Calculated properties

SnC [P3m1, no. 156]
functional: DFT-PBE
heat of formation: 0.79 eV/atom

Ba2N [R-3m, no. 166]
functional: DFT (LDA)
heat of formation: -0.86 eV/atom

CsTlSnF6 [P3m1, no. 156]
functional: DFT-PBE
heat of formation: -2.51 eV/atom

Ga2BAs3 [Imm2, no. 44]
functional: PET-MAD-S 1.6 (machine-learned potential)
heat of formation: -0.23 eV/atom

Ge2Al2O5 [P-3m1, no. 164]
functional: DFT (LDA)
remark: doubtful: it includes the strain energy of another functional's geometry
heat of formation: -2.00 eV/atom

Hg3SiTe [Pmmm]
functional: WC
remark: doubtful: it includes the strain energy of another functional's geometry
heat of formation: 0.13 eV/atom

GeBiSbTe4 [I-4m2, no. 119]
functional: PET-MAD-S 1.6 (machine-learned potential)
heat of formation: -0.02 eV/atom

In2GaAs3 [P3m1], P3m1 order with 17% unlike pairs
functional: SCAN
remark: doubtful: it includes the strain energy of another functional's geometry
heat of formation: -0.30 eV/atom

YAl3N4 [P3m1, no. 156]
functional: DFT-PBE
remark: doubtful: it includes the strain energy of another functional's geometry
heat of formation: -1.24 eV/atom

W4S3Te5 [Pm, no. 6]
functional: vdW-DF-cx
remark: doubtful: it includes the strain energy of another functional's geometry
heat of formation: -0.29 eV/atom

Ta2Nb5VN8 [P3m1, no. 156]
functional: DFT-r2SCAN
heat of formation: -0.91 eV/atom

ZnSiN2 [P3m1]
functional: DFT (LDA)
heat of formation: -0.81 eV/atom

LiW6Se8 [R-3]
functional: vdW-DF-cx
heat of formation: -0.38 eV/atom

In7As6Sb [I-4m2]
functional: DFT (LDA)
heat of formation: -0.18 eV/atom

In4AsSb3 [P-43m, no. 215]
functional: DFT-PBEsol
heat of formation: -0.09 eV/atom

InGaTe2 [P-6m2, no. 187]
functional: vdW-DF
remark: doubtful: it includes the strain energy of another functional's geometry
heat of formation: -0.33 eV/atom

Au7Cu3 [C2, no. 5]
functional: revPBE
remark: doubtful: it includes the strain energy of another functional's geometry
heat of formation: 0.00 eV/atom

MoSnPt2S8 [C2/m]
functional: DFT-PBEsol
remark: doubtful: it includes the strain energy of another functional's geometry
heat of formation: -0.42 eV/atom

InB3P2Sb2 [R3m, no. 160]
functional: SevenNet-0 (machine-learned potential)
heat of formation: 0.20 eV/atom

TaVO4 [Pmn21, no. 31]
functional: DFT (LDA)
remark: doubtful: it includes the strain energy of another functional's geometry
heat of formation: -3.10 eV/atom

Heusler MnFe2Al
functional: DFT-PBEsol
remark: not the ground state
heat of formation: -0.22 eV/atom

rock salt FeO
functional: DFT (LDA)
remark: doubtful: it includes the strain energy of another functional's geometry
heat of formation: -1.01 eV/atom
experiment: formation enthalpy = -272 kJ/mol

GeBi2S2Te2 [I-4m2, no. 119]
functional: DFT-PBEsol
remark: doubtful: it includes the strain energy of another functional's geometry
heat of formation: -0.09 eV/atom

NbC [P63/mmc, no. 194]
functional: PET-MAD-S 1.6 (machine-learned potential)
heat of formation: -0.56 eV/atom
experiment: NbC (NaCl type, Fm-3m): formation enthalpy = -33.6 kcal/mol (298 K)